Simulation summary

CoAgCu<sub>4</sub> (No. 99) by PBEsol → elastic modulus C<sub>13</sub> 145.0 GPa, elastic modulus C<sub>33</sub> 189.5 GPa, elastic modulus C<sub>44</sub> 86.88 GPa, maximum site-projected spin moment 1.613 μB, Poisson's ratio from the Hill-averaged bulk and shear moduli 0.344, polycrystalline longitudinal sound velocity 5.001 km/s
In<sub>5</sub>Ga<sub>3</sub>Se<sub>8</sub> (No. 6), neutral gallium vacancy defect (Vac<sub>Ga</sub>) (site 1 of 3), 32-atom cell by r2SCAN+D3(BJ) → maximum site-projected spin moment 0.106 μB